Simulation summary

formula	system	functional	remark	result
Si(100)-(2×1), with one H on each dimer atom	etch step (*Si)2(*SiH)SiH + Cl2(g) → (*Si)(*SiH)SiHCl + *SiCl (Cl2 breaking the Si-Si back bond), 1.18 nm² cell	r2SCAN+rVV10	this method missed its lab check on barriers; a lower path may exist; other bonds change too; the saddle covers only part of the step	activation barrier relative to the adsorbed state 0.46 eV; transition-state energy vs. reactants at infinite separation 0.20 eV; reverse activation barrier, Ea,rev 2.35 eV; effective barrier, defined as the largest rise from any state to a later state 0.46 eV
non-crystalline SiO2 with 4.1 surface OH groups per square nanometer	reaction O-H* + HfCp2Me2 → O-Hf(C5H5)Me2* + CpH (HfCp2Me2 = bis(cyclopentadienyl)dimethylhafnium), 1.45 nm² periodic slab model	optB88-vdW//r2SCAN+rVV10	r2SCAN+rVV10 missed its lab check on barriers; one patch of a glass that a learned potential made; the saddle may be that of another motion; the slab has a lower form	activation energy from the adsorbed state 1.61 eV; ETS − E(separated reactants) 0.18 eV